A Zn atom (neighbours O at 1.92, 1.94, 2.01 and 2.04 Å; nearest metal Ga at 3.24 Å; 2.35 Å from the defect) at an O vacancy (charge +2; the missing O was bonded to 1 In, 1 Ga and 2 Zn; nearest metals Zn at 2.2 Å, Zn at 2.4 Å, In at 2.4 Å, Ga at 3.0 Å and In at 3.6 Å) in amorphous-phase InGaZnO4 was studied in r2SCAN (remark: such values missed their lab check; a learned potential made the glass; includes a lasting rearrangement of the glass), where its quadrupole coupling C_Q of ⁶⁷Zn equals 30.9 MHz and its field-gradient asymmetry η equals 0.27.